compound, symmetry, case, theory, result, measured
hexagonal B6ScZr2, "P6/mmm, #191", -, r2SCAN, ρ_calc 5.29 g/cm^3; E_hull (compound itself excluded from the hull) -8 meV per atom; DOS at the Fermi level 0.17 per eV per atom, -
rhombohedral BaF6Te, "R-3, #148", -, r2SCAN+rVV10, ρ_calc 5.32 g/cm^3; E_hull (compound itself excluded from the hull) 89 meV per atom; cohesive energy Ec 4.24 eV atom⁻¹, -
tetragonal NiPt7Si4, "P-42m, #111", -, r2SCAN, ρ_calc 14.12 g/cm^3; E_hull (compound itself excluded from the hull) 22 meV per atom; cohesive energy Ec 5.98 eV atom⁻¹; DOS at the Fermi level 0.33 per eV per atom, -
β-V2N, P-31m, -, r2SCAN, ρ_calc 6.21 g/cm^3; E_hull (compound itself excluded from the hull) -119 meV per atom; cohesive energy Ec 5.80 eV atom⁻¹; DOS at the Fermi level 0.51 per eV per atom, density 5.99 g/cm³
rhombohedral AlGaP2, "R3m, #160", -, r2SCAN, ρ_calc 3.23 g/cm^3; E_hull (compound itself excluded from the hull) 3 meV per atom; cohesive energy Ec 3.93 eV atom⁻¹, -
trigonal AsB3Se2, "P-3m1, #164", -, r2SCAN+rVV10, ρ_calc 4.75 g/cm^3; E_hull (compound itself excluded from the hull) 60 meV per atom; cohesive energy Ec 4.70 eV atom⁻¹, -
cubic BaMgO6Te2, "Pa-3, #205", -, r2SCAN, ρ_calc 4.82 g/cm^3; E_hull (compound itself excluded from the hull) 148 meV per atom; cohesive energy Ec 4.39 eV atom⁻¹, -
NiTiSi2O7, P1, -, r2SCAN+U, ρ_calc 3.85 g/cm^3; E_hull (compound itself excluded from the hull) 34 meV per atom, -
rhombohedral Bi2Mg, "R3m, #160", non-spin-polarized, r2SCAN+rVV10, ρ_calc 7.94 g/cm^3; cohesive energy Ec 2.39 eV atom⁻¹; DOS at the Fermi level 0.075 per eV per atom, -
monoclinic Nb2SiTe4, "P21/c, #14", non-spin-polarized, r2SCAN+rVV10, ρ_calc 6.58 g/cm^3; cohesive energy Ec 4.62 eV atom⁻¹, -
rhombohedral In4N4OZn, "R3m, #160", -, r2SCAN+rVV10, ρ_calc 6.68 g/cm^3; E_hull (compound itself excluded from the hull) 40 meV per atom; cohesive energy Ec 3.84 eV atom⁻¹, -
V2SiAs, P-6m2, -, PBEsol, ρ_calc 6.15 g/cm^3; DOS at the Fermi level 0.78 per eV per atom, -
rhombohedral mercury dibromide, "R-3m, #166", -, r2SCAN+rVV10, ρ_calc 6.78 g/cm^3; E_hull (compound itself excluded from the hull) 19 meV per atom; cohesive energy Ec 1.76 eV atom⁻¹, "HgBr2 (Cmc21): density 6.1 g/cm³, cohesive energy 109.1 kcal/mol (298 K)"
orthorhombic B6CoMgTa, "Pmma, #51", -, r2SCAN, ρ_calc 6.89 g/cm^3; E_hull (compound itself excluded from the hull) 63 meV per atom; cohesive energy Ec 6.09 eV atom⁻¹; DOS at the Fermi level 0.25 per eV per atom, -
Ta2Co13Ni8B6, Fm-3m, -, r2SCAN, ρ_calc 9.66 g/cm^3; E_hull (compound itself excluded from the hull) -3 meV per atom; cohesive energy Ec 5.50 eV atom⁻¹; DOS at the Fermi level 0.56 per eV per atom, -
triclinic Cs5F29OOsTa4, "P1, #1", -, r2SCAN+rVV10, ρ_calc 5.21 g/cm^3; E_hull (compound itself excluded from the hull) 8 meV per atom; cohesive energy Ec 5.15 eV atom⁻¹, -
orthorhombic BaNb5O14Ta3, "Pmc21, #26", -, r2SCAN, ρ_calc 7.93 g/cm^3; E_hull (compound itself excluded from the hull) -20 meV per atom; cohesive energy Ec 7.09 eV atom⁻¹, -
monoclinic Hg3Li8Mg4P8Zn, "Pm, #6", -, r2SCAN, ρ_calc 4.17 g/cm^3; E_hull (compound itself excluded from the hull) 105 meV per atom; cohesive energy Ec 2.64 eV atom⁻¹, -
NbSiN3, C2/m, -, r2SCAN, ρ_calc 5.00 g/cm^3; cohesive energy Ec 6.10 eV atom⁻¹, -
CoNi3Si8, Cmmm, -, r2SCAN, ρ_calc 4.99 g/cm^3; cohesive energy Ec 5.07 eV atom⁻¹; DOS at the Fermi level 0.123 per eV per atom, -
rhombohedral GeNi3O6, "R-3, #148", -, r2SCAN+U, ρ_calc 6.11 g/cm^3; E_hull (compound itself excluded from the hull) 56 meV per atom, -
tetragonal N2TiZr, "I41/amd, #141", -, r2SCAN, ρ_calc 6.38 g/cm^3; E_hull (compound itself excluded from the hull) 76 meV per atom; cohesive energy Ec 6.86 eV atom⁻¹; DOS at the Fermi level 0.41 per eV per atom, -
SiSF8, R3, -, r2SCAN+rVV10, ρ_calc 1.70 g/cm^3; E_hull (compound itself excluded from the hull) 84 meV per atom; cohesive energy Ec 4.03 eV atom⁻¹, -
cubic Au4Be3, "Im-3m, #229", -, r2SCAN, ρ_calc 13.78 g/cm^3; cohesive energy Ec 3.69 eV atom⁻¹; DOS at the Fermi level 0.29 per eV per atom, -
tetragonal O6PbRa2Ti, "P4mm, #99", -, r2SCAN, ρ_calc 8.89 g/cm^3; E_hull (compound itself excluded from the hull) -5 meV per atom; cohesive energy Ec 5.32 eV atom⁻¹, -
monoclinic InMgNaPbSe4, "P2/m, #10", -, r2SCAN, ρ_calc 5.83 g/cm^3; cohesive energy Ec 3.27 eV atom⁻¹; DOS at the Fermi level 0.009 per eV per atom, -
hexagonal CuHg3Pd5, "P63/mcm, #193", -, r2SCAN, ρ_calc 13.27 g/cm^3; E_hull (compound itself excluded from the hull) 67 meV per atom; cohesive energy Ec 3.00 eV atom⁻¹; DOS at the Fermi level 0.32 per eV per atom, -
trigonal Nb6O11V3, "P-3m1, #164", -, r2SCAN+U, ρ_calc 6.20 g/cm^3; E_hull (compound itself excluded from the hull) 42 meV per atom; DOS at the Fermi level 0.09 per eV per atom, -
triclinic Cs3MoO4, "P-1, #2", -, r2SCAN+U, ρ_calc 5.11 g/cm^3; E_hull (compound itself excluded from the hull) 27 meV per atom, -
monoclinic AuGe2Hf4Ir9Sb8Zr6, "Cm, #8", -, r2SCAN+rVV10, ρ_calc 11.57 g/cm^3; E_hull (compound itself excluded from the hull) 19 meV per atom; cohesive energy Ec 6.50 eV atom⁻¹, -
rhombohedral S3SiY, "R-3, #148", -, r2SCAN, ρ_calc 2.86 g/cm^3; E_hull (compound itself excluded from the hull) 65 meV per atom; cohesive energy Ec 5.02 eV atom⁻¹, -
tetragonal Mo11Si5, "I422, #97", -, r2SCAN, ρ_calc 8.46 g/cm^3; cohesive energy Ec 5.54 eV atom⁻¹; DOS at the Fermi level 0.673 per eV per atom, -